Computed values

DFT-r2SCAN run on orthorhombic SnS [Pnma], (001) plane strained biaxially by +1.6%, remaining dimensions unchanged finished: mean distance to the nearest neighbour = 2.626 Å, shortest distance from Sn to its first shell of neighbours = 2.626 Å, longest distance from Sn to its first shell of neighbours = 2.660 Å
DFT-HSE06 run on Mg₂Pb₂P₃As [C2], constrained to the Mg₂Sn₂P₃As lattice finished: mean distance to the nearest neighbour = 2.525 Å, mean distance from the Pb site to its 4 nearest neighbours = 2.588 Å
DFT-r2SCAN run on Ti3Au5 [P4/mmm], +2.25% shear strain between [001] and [100] finished: mean distance to the nearest neighbour = 2.784 Å, shortest distance from Ti to its first shell of neighbours = 2.778 Å, longest distance from Ti to its first shell of neighbours = 2.954 Å
DFT-r2SCAN run on TaNb11 [Immm], +1% biaxial strain in the (010) plane, other dimensions held finished: mean distance to the nearest neighbour = 2.862 Å, shortest distance from Nb to its first shell of neighbours = 2.853 Å, longest distance from Nb to its first shell of neighbours = 2.906 Å
DFT-r2SCAN run on V4WCr3N4 [Amm2], on the lattice of Nb4WCr3N4 finished: mean distance to the nearest neighbour = 2.037 Å, mean distance from the V site to its 5 nearest neighbours = 2.173 Å
DFT-PBEsol run on MnAlBSnO₆ [R3], constrained to the HgAlBSnO₆ lattice finished: mean distance to the nearest neighbour = 1.692 Å, mean distance from the Mn site to its 6 nearest neighbours = 2.414 Å
DFT-PBEsol run on La₄Au₃Li [Pmm2], constrained to the La₄Au₃Zn lattice finished: mean distance to the nearest neighbour = 3.017 Å, mean distance from the Li site to its 9 nearest neighbours = 3.114 Å
DFT-r2SCAN run on Ti₅In₄ [I4/mmm], sheared by +4.5% between the [100] and [001] axes finished: mean distance to the nearest neighbour = 2.825 Å, shortest distance from In to its first shell of neighbours = 2.866 Å
DFT-HSE06 run on BaSr₂Mg₃O₆ [C2], sheared by +1.5% between the [100] and [010] axes finished: mean distance to the nearest neighbour = 2.089 Å, shortest distance from Sr to its first shell of neighbours = 2.498 Å, longest distance from Sr to its first shell of neighbours = 2.538 Å
DFT-r2SCAN run on MgTiO₃ [P4mm], constrained to the MgHfO₃ lattice finished: mean distance to the nearest neighbour = 1.907 Å, mean distance from the Ti site to its 5 nearest neighbours = 1.968 Å
DFT-r2SCAN run on InGa₄P₃Bi₂ [R3m], constrained to the InGa₄As₃Bi₂ lattice finished: mean distance to the nearest neighbour = 2.538 Å, mean distance from the P site to its 4 nearest neighbours = 2.550 Å
DFT-PBEsol run on Hg₃SeTe₂ [I-4m2], sheared by +2.4% between the [100] and [001] axes finished: mean distance to the nearest neighbour = 2.748 Å, shortest distance from Te to its first shell of neighbours = 2.802 Å, longest distance from Te to its first shell of neighbours = 2.819 Å
DFT-PBEsol run on Cd₂Pb₂Sb₃P [C2], constrained to the Cd₂Ge₂Sb₃P lattice finished: mean distance to the nearest neighbour = 2.761 Å, mean distance from the Pb site to its 4 nearest neighbours = 3.042 Å
DFT-PBEsol run on WPd₄ [I4/m], constrained to the WNi₄ lattice finished: mean distance to the nearest neighbour = 2.499 Å, mean distance from the Pd site to its 12 nearest neighbours = 2.518 Å
DFT-PBEsol run on ReCoIn [I4mm], constrained to the MnCoIn lattice finished: mean distance to the nearest neighbour = 2.569 Å, mean distance from the Re site to its 4 nearest neighbours = 2.516 Å
DFT-r2SCAN run on Sc₃BiN [Pm-3m], constrained to the Sc₃InN lattice finished: mean distance to the nearest neighbour = 2.412 Å, mean distance from the Bi site to its 12 nearest neighbours = 3.150 Å
DFT-r2SCAN run on V₇Rh [I4/mmm], (001) plane strained biaxially by -3%, remaining dimensions unchanged finished: mean distance to the nearest neighbour = 2.499 Å, shortest distance from V to its first shell of neighbours = 2.485 Å, longest distance from V to its first shell of neighbours = 3.036 Å
DFT-r2SCAN run on ordered Si₀.₅Sn₀.₅ [P4₁22], sheared by +1.8% between the [100] and [001] axes finished: mean distance to the nearest neighbour = 2.518 Å, shortest distance from Sn to its first shell of neighbours = 2.602 Å, longest distance from Sn to its first shell of neighbours = 2.757 Å
DFT-PBEsol run on Fe3PtNi2 [Cmmm], +2.4% shear strain between [001] and [100] finished: mean distance to the nearest neighbour = 2.486 Å, shortest distance from Fe to its first shell of neighbours = 2.456 Å, longest distance from Fe to its first shell of neighbours = 2.590 Å
r²SCAN+D3(BJ) run on HfTaSnTe₆ [P3m1], +3% [1-100] uniaxial strain, lateral dimensions fixed finished: mean distance to the nearest neighbour = 2.877 Å, shortest distance from Te to its first shell of neighbours = 2.841 Å, longest distance from Te to its first shell of neighbours = 2.934 Å
DFT-HSE06 run on MnAl₂TiO₆ [R3], (0001) plane strained biaxially by +1%, remaining dimensions unchanged (remark: not the ground state) finished: mean distance to the nearest neighbour = 1.911 Å, shortest distance from O to its first shell of neighbours = 1.863 Å, longest distance from O to its first shell of neighbours = 2.332 Å
DFT-r2SCAN run on Ti₂Cu₃ [P4/nmm], sheared by +2.25% between the [100] and [001] axes finished: mean distance to the nearest neighbour = 2.549 Å, shortest distance from Cu to its first shell of neighbours = 2.510 Å, longest distance from Cu to its first shell of neighbours = 3.118 Å
DFT-r2SCAN run on TiNb3W3Al [R3], +1.5% uniaxial strain along [11-20], other dimensions held finished: mean distance to the nearest neighbour = 2.626 Å, shortest distance from Ti to its first shell of neighbours = 2.845 Å, longest distance from Ti to its first shell of neighbours = 2.893 Å
DFT-r2SCAN run on Ca₂RuCu₃O₆ [C2/m], constrained to the Ca₂RuAg₃O₆ lattice finished: mean distance to the nearest neighbour = 2.006 Å, mean distance from the Cu site to its 2 nearest neighbours = 1.917 Å